Calculations on interstitial H in amorphous In-Zn oxide (In:Zn = 1:3) (153-atom sample no. 4) with DD-PBE0 (remark: a learned potential made the glass; not checked against measurements) yield a (+1/-1) transition level below the conduction band minimum (most stable site for each charge state, hydride only for charge -1) of -0.70 eV and a defect level +1/-1 below EC (positive = below the CBM), with each charge state at its minimum-energy site of -0.68 eV.
With HSE06, we obtain for O interstitial in amorphous In-Ga-Zn-O (In:Ga:Zn = 1:1:4) (at a site where it rests at charge 0 as a peroxide ion, with O bonded to Zn at 2.03 Å, Zn at 2.10 Å, Zn at 2.11 Å, and O bonded to Zn at 1.96 Å, In at 2.26 Å) (remark: a learned potential made the glass; not checked against measurements, and a related check on crystals missed; the RPA puts such levels lower in energy; one site in one model) a (0/2-) level's depth below the conduction band minimum of 0.72 eV.
Calculations on an interstitial O2 molecule in amorphous Ga2O3 (at a site beside a void where it rests at charge 0 as a triplet O2 molecule, with O bonded to no metal, and O bonded to no metal) with HISS (remark: a learned potential made the glass; not checked against measurements, and a related check on crystals missed; one site in one model) yield a (0/2-) level's depth below the conduction band minimum of 1.46 eV, a (0/-) level's depth below the conduction band minimum of 1.44 eV and a (-/2-) level's depth below the conduction band minimum of 1.48 eV.
Calculations on an O vacancy in amorphous In-Ga-Zn oxide (In:Ga:Zn = 5:1:6) (mean over samples) with DD-PBE0 (remark: a learned potential made the glass; not checked against measurements; some of its traps are shallow in r2SCAN, and may ionise in a larger cell) yield a defect level +2/0 below EC (positive = below the CBM), with each charge state at its minimum-energy site of -0.07 eV.
Calculations on N on O's site in amorphous Ga-Zn oxide (Ga:Zn = 2:1) (at an O site originally bonded to Ga at 1.85 Å, Ga at 2.03 Å, Zn at 2.12 Å, Zn at 2.15 Å) with HISS (remark: a learned potential made the glass; not checked against measurements, and a related check on crystals missed; a single hole may be bound too weakly; one site in one model) yield a (0/-) level's depth below the conduction band minimum of 1.74 eV and a (0/-) level relative to the valence band maximum of 2.06 eV.
Calculations on O-site N in amorphous In-Ga mixed oxide ([In]:[Ga] = 2:1) (threefold O site in the pristine host, with Ga at 1.85 Å and In at 2.07 and 2.11 Å) with DD-PBE0 (remark: a learned potential made the glass; not checked against measurements, and a related check on crystals missed; a single hole may be bound too weakly; one site in one model; may include the glass's own relaxation) yield a (+/0) level's depth below the conduction band minimum of 1.53 eV, a (0/-) level's depth below the conduction band minimum of 0.85 eV, a (+/0) level relative to the valence band maximum of 1.76 eV and a (0/-) level relative to the valence band maximum of 2.44 eV.
With HSE06 (relaxed in HSE06), we obtain for an interstitially incorporated O2 molecule in amorphous gallium-zinc oxide (Ga:Zn molar ratio of 1:1) (site: beside a void, form at q = 0: triplet O2, metal bonds: none on either O) (remark: a learned potential made the glass; not checked against measurements, and a related check on crystals missed; one site in one model) a (0/2-) level's depth below the conduction band minimum of 0.99 eV, a (0/-) level's depth below the conduction band minimum of 1.08 eV and a (-/2-) level's depth below the conduction band minimum of 0.90 eV.
Calculations on O-site N in amorphous Ga-Zn mixed oxide ([Ga]:[Zn] = 5:1) (at an O site with original bond lengths of 1.81 and 1.84 Å (Ga–O) and 2.08 Å (Zn–O)) with HISS (remark: a learned potential made the glass; not checked against measurements, and a related check on crystals missed; one site in one model) yield a (+/-) level's depth below the conduction band minimum of 2.09 eV and a (+/-) level relative to the valence band maximum of 2.24 eV.
Calculations on H_i in a-In-Ga-O (In:Ga = 1:1) (number of atoms: 180, sample index: 5) with r2SCAN (remark: a learned potential made the glass; not checked against measurements; the RPA puts such levels lower in energy; the trap may ionise in a larger cell) yield a defect level +1/-1 below EC (positive = below the CBM), with each charge state at its minimum-energy site of -0.83 eV.
With r2SCAN, we obtain for O interstitial in amorphous In-Ga-Zn-O (In:Ga:Zn = 10:1:1) (at a site where it rests at charge 0 as a peroxide ion, with O bonded to In at 2.24 Å, Ga at 2.26 Å, In at 2.27 Å, and O bonded to In at 2.14 Å, In at 2.29 Å) (remark: a learned potential made the glass; not checked against measurements, and a related check on crystals missed; a single hole may be bound too weakly; one site in one model) a (0/-) level's depth below the conduction band minimum of 0.08 eV, a (-/2-) level's depth below the conduction band minimum of 0.52 eV, a (0/-) level relative to the valence band maximum of 0.96 eV and a (-/2-) level relative to the valence band maximum of 0.52 eV.
Calculations on N on O's site in amorphous InGaZnO4 (at an O site originally bonded to Ga at 1.86 Å, Zn at 1.97 Å, In at 2.21 Å) with HSE06 (remark: a learned potential made the glass; not checked against measurements, and a related check on crystals missed; the RPA puts such levels lower in energy; one site in one model) yield a (+/-) level's depth below the conduction band minimum of 0.70 eV.
Calculations on the Cl_O defect in a-In-Ga-Zn-O with a cation ratio of In:Ga:Zn = 2:1:2 (averaged over sites) with HSE06 (remark: a learned potential made the glass; not checked against measurements; some of its traps are shallow in r2SCAN, and may ionise in a larger cell) yield a (+/-) level's depth below the conduction band minimum of -0.89 eV.